First-principles data

the Σ3 (112)[1-10] symmetric tilt grain boundary in bcc Mo, pulled along its normal at 0 K with the lateral lattice held, 20-site bicrystal 2.7 Å across at its narrowest with boundaries 13 Å apart, 450 eV cutoff, strain counted from the clean bicrystal's length, tension positive
functional: GGA-PBEsol
normal stress under 18% tensile strain: 39.6 GPa
normal stress under 21% tensile strain: 41.9 GPa
normal stress under 22.5% tensile strain: 42.7 GPa

Se substituting for Cu at the Σ5 (310)[001] symmetric tilt grain boundary in fcc Cu, one Se atom per 0.20 nm² of boundary, pulled along its normal at 0 K with the lateral lattice held, 40-site bicrystal 3.6 Å across at its narrowest with boundaries 12 Å apart, strain counted from the clean bicrystal's length, tension positive
functional: RPBE
normal stress under 0% tensile strain: -3.2 GPa
normal stress under 3% tensile strain: 1.2 GPa
normal stress under 6% tensile strain: 4.7 GPa
normal stress under 9% tensile strain: 7.2 GPa
normal stress under 12% tensile strain: 8.2 GPa